Computed values

According to MEAM (force field), MnFeCo$_3$Ni$_3$ (P4mm) (+2.25% biaxial strain in the (001) plane, other dimensions held) has a strain energy E$_s$ of 13.87 meV per atom and an average in-plane stress (tensile positive) of 8.320 GPa. At the r2SCAN meta-GGA level, In$_8$P$_2$As$_3$Sb$_3$ (P3m1) (remark: doubtful: it includes the strain energy of another functional's geometry) shows a ΔH$_f$ of -0.29 eV per atom. According to HSE06@PBE, Si$_2$GeSn (P$\bar{4}$m2) (-1% uniaxial strain along [001]) has a theoretical direct gap E$_g$,dir of 0.783 eV. According to HSE06@PBE, wurtzite GaAs (P63mc) (-2.25% uniaxial strain along [11-20]) has a theoretical direct gap E$_g$,dir of 1.311 eV. In experiments on unstrained GaAs (cubic, F-43m), the band gap is 1.35 eV. According to DFT (PBEsol), an isolated sheet of ReSeS (remark: doubtful) has a WF of 4.23 eV. According to PW91, perovskite SrVO$_3$ (spins ferromagnetic) (remark: doubtful) has a maximum local spin moment of 0.283 Bohr magnetons. According to PET-OMat-S (machine-learned potential), MgAl (R$\bar{3}$m) has a V/N of 19.4 A^3/atom. According to r2SCAN meta-GGA, Sb$_3$AlB$_2$P$_6$ (P31m) (remark: doubtful: it includes the strain energy of another functional's geometry) has a ΔH$_f$ of 0.07 eV per atom. At the PBE0 level, TiSiO$_4$ (F$\bar{4}$3m) (on the lattice of HfSiO4) shows a theoretical bandgap of 5.92 eV. According to DFT (PBE), Ir$_3$Rh (C2/m) has a V/N of 14.4 A^3/atom. At the DFT (PBEsol) level, MnTe (P6$_3$/mmc) (+2% biaxial strain in the (0001) plane) shows a net magnetic moment μ of 0.00 μB/atom. At the DFT (PBEsol) level, Al3PAs2 (Imm2) (-1% uniaxial strain along [010]) (remark: doubtful) shows an electron band mass of 0.31 mₑ. According to PET-OMAD-S (machine-learned potential), Cd$_3$BeSe$_3$Te (P3m1) has a G$_{Hill}$ of 17.81 GPa, an E$_{Hill}$ of 47.98 GPa, a stiffness matrix element C11 of 72.32 GPa, a stiffness matrix element C12 of 40.39 GPa, a stiffness matrix element C13 of 36.13 GPa and a stiffness matrix element C33 of 103.7 GPa. According to PW91, rock salt TiC has a DOS within ~0.2 eV of E$_F$ of 0.148 states/eV per atom. At the PBEsol+D3(BJ) level, InTe (P6$_3$/mmc) (remark: without LO-TO splitting) shows a highest-frequency Γ mode without LO–TO splitting of 217 cm-1. At the MACE-MPA-0 (machine-learned potential) level, HfZr$_2$Se$_6$ (I4/mmm) (remark: without LO-TO splitting) shows a highest-frequency Γ mode without LO–TO splitting of 174 cm-1.